DFT results

PET-MAD-S 1.6 (machine-learned potential) predicts that Sn<sub>3</sub>Si<sub>6</sub>C (space group Imm2, orthorhombic) has a volume of 21.7 Å^3/atom.

r2SCAN+rVV10 gives a neutral vacancy on the Ni sublattice (site 3 of 4) in Y<sub>3</sub>Ni<sub>8</sub>Ag (space group Cm, monoclinic) (simulation box of 36 atoms) an average DOS within approximately ±0.4 eV of the Fermi level of 0.779 states/eV per atom.

HSE12s gives a Sr<sub>3</sub>Ir<sub>2</sub>Ga<sub>4</sub>(0 1 0) slab (space group C2/m, monoclinic) (4.5 Å thin film) an average DOS within approximately ±0.2 eV of the Fermi level of 0.413 states/eV per atom.

BEEF-vdW gives Hf<sub>7</sub>ZrFe<sub>2</sub>Ni<sub>2</sub>As<sub>4</sub> (space group Cm, monoclinic) (remark: doubtful: it includes the strain energy of another functional's geometry) a ΔH<sub>f</sub> of -0.67 eV per atom.